Computed values

Q: What does DD-PBE0 on HSE06 geometries give for a pair made of Nb on the Zr site and an O vacancy defect in monoclinic zirconia (charge 0, spin 1/2, on the O site with 4 Zr at a mean 2.21 Å, about C1 symmetry, nucleus: Zr with 7 O at 2.05 to 2.27 Å, 3.57 Å from the atom with the most spin) (remark: hardly checked against measurements for such a metal; the isotropic part is numerically unsure by about 3 MHz; the isotropic part lacks core polarization)?
A: The ⁹¹Zr isotropic hyperfine coupling constant is -5.13 MHz.

Task: estimate the r²SCAN on HSE06 geometries result for a pair made of Ga on the Hf site and Y on the Zr site in ordered Hf₀.₅Zr₀.₅O₂ (Pc) (polar orthorhombic phase, Hf and Zr in alternate (001) planes, charge -1, spin 1/2, about C1 symmetry, nucleus: Zr with 7 O at 2.00 to 2.30 Å, 3.15 Å from the atom with the most spin) (remark: this charge is never the stable one; the isotropic part is numerically unsure by about 3 MHz; the isotropic part lacks core polarization; in a test radical the isotropic part was over 25% off the all-electron value).
Answer: ⁹¹Zr isotropic hyperfine coupling constant 1.94 MHz